{"formula": "K₂Tl₃InBr₆ (potassium thallium indium bromide)", "sg": "C2, #5", "case": "+1% biaxial strain in the (001) plane", "xc": "PBEsol", "atomic volume [Å3/atom]": 35.3}
{"formula": "CsRbTe2", "sg": "Pmc21", "case": "-2% biaxial strain in the (001) plane", "xc": "LDA", "atomic volume [Å3/atom]": 38.0}